Simulation summary

Q: What does PBE give for antimony incorporated on the silicon sublattice (Sb_Si) in stishovite (silicon(IV) oxide) (1 out of 8) (remark: doubtful)?
A: The net spin magnetic moment per cell is 0.495 Bohr magnetons and the maximum local spin moment is 0.162 Bohr magnetons.

Task: estimate the PBEsol result for oxygen incorporated on the nitrogen sublattice (O_N) in willemite-II trisilicon tetranitride (6.25% O substitution) (remark: doubtful).
Answer: net spin magnetic moment per cell 0.281 Bohr magnetons and maximum local spin moment 0.011 Bohr magnetons

Task: estimate the r²SCAN result for neutral interstitial iron (Fe_i) in ferric antimonate (FeSbO4) (#22) (36-atom supercell) (remark: doubtful: the moment doesn't fit the electron count, so bands are partly filled on this k-mesh).
Answer: net spin magnetic moment per cell 4.184 Bohr magnetons and maximum local spin moment 3.746 Bohr magnetons